SG4 gives orthorhombic CaLaGeSn (Amm2) a V/N of 27.7 A^3/atom.
AM05 gives hexagonal ordered SrNi$_{2}$Mg$_{1.5}$Zn$_{1.5}$ (P6/mmm) a calculated E$_{g}$ of 0.00 eV.
HSE06+BSE predicts that MgO (P3m1) (on the lattice of ZnO) has a 50th-percentile optical transition energy of 8.072 eV.
r2SCAN predicts that trigonal HfMoSi$_{3}$C$_{5}$ (P3m1) has a density ρ of 5.832 g/cm^3, a mean nearest-neighbour (NN) spacing of 1.931 Å, an a of 3.192 Å, a c-axis length of 13.51 Å and an average distance from the Hf site to its 4 nearest neighbors of 2.112 Å.